compound & space group & method & magnetisation [T] \\
\hline
Cs2NaPuCl6 & I4/m, tetragonal & r²SCAN+U & 0.18 \\